Computed values

perovskite-structured BaTiO₃ with 1 vacancy on the Ti sublattice and 2 on the O sublattice per 8 f.u., lowest-energy configuration in the search, zero-stress geometry, symmetry Cm / PBEsol (remark: not checked against measurements) / lowest zone-centre optical mode frequency (37-atom cell, LO–TO splitting neglected) 77 cm⁻¹ / maximum zone-center optical frequency ω_max for the 37-atom cell excluding LO-TO splitting 854 cm⁻¹
perovskite SrTiO3 with 2 Sn for Ti in 8 formula units, one quasi-random cell, stress-free, space group Cc / PBEsol (remark: not checked against measurements) / lowest zone-centre optical mode frequency (40-atom cell, LO–TO splitting neglected) 40 cm⁻¹ / maximum zone-center optical frequency ω_max for the 40-atom cell excluding LO-TO splitting 797 cm⁻¹
rutile-phase TiO₂ with 7 substitutional Ge on the Ti sublattice per 8-formula-unit supercell, one quasi-random cell, stress-free, space group Immm / PBEsol (remark: not checked against measurements) / lowest zone-centre optical mode frequency (24-atom cell, LO–TO splitting neglected) 93 cm⁻¹ / maximum zone-center optical frequency ω_max for the 24-atom cell excluding LO-TO splitting 827 cm⁻¹
TiO₂ (structure type: anatase), -2% biaxially strained (100) film, Imma structure / PBEsol (remark: not checked against measurements) / lowest zone-centre optical mode frequency (24-atom cell, LO–TO splitting neglected) 45 cm⁻¹ / maximum zone-center optical frequency ω_max for the 24-atom cell excluding LO-TO splitting 833 cm⁻¹
Y/V co-substituted anatase TiO₂ with 1 Y and 1 V on the Ti sublattice per 8 f.u., lowest-energy configuration in the search, zero-stress geometry, symmetry Cm / PBEsol (remark: not checked against measurements; functionals give different space groups) / lowest zone-centre optical mode frequency (24-atom cell, LO–TO splitting neglected) 30 cm⁻¹ / maximum zone-center optical frequency ω_max for the 24-atom cell excluding LO-TO splitting 845 cm⁻¹
rocksalt MgO/BeO (001) superlattice, 4 and 2 cation planes in turn, stress-free, space group Pmn21 / PBEsol (remark: not checked against measurements; the rock-salt cell is probably only metastable) / lowest zone-centre optical mode frequency (24-atom cell, LO–TO splitting neglected) 171 cm⁻¹ / maximum zone-center optical frequency ω_max for the 24-atom cell excluding LO-TO splitting 937 cm⁻¹
rutile (100) TiO₂/SnO₂ SL, 2 and 1 cation planes in turn, stress-free, space group Pnn2 / PBEsol (remark: not checked against measurements; the rutile cell can't hold a distortion that may lower it) / lowest zone-centre optical mode frequency (36-atom cell, LO–TO splitting neglected) 75 cm⁻¹ / maximum zone-center optical frequency ω_max for the 36-atom cell excluding LO-TO splitting 788 cm⁻¹
anatase-phase TiO₂ in which 1 Mg and 2 Ta replace Ti atoms in a cell of 16 formula units, energetically most favorable arrangement found, stress-free cell (P4̄m2) / PBEsol (remark: not checked against measurements) / lowest zone-centre optical mode frequency (48-atom cell, LO–TO splitting neglected) 62 cm⁻¹ / maximum zone-center optical frequency ω_max for the 48-atom cell excluding LO-TO splitting 852 cm⁻¹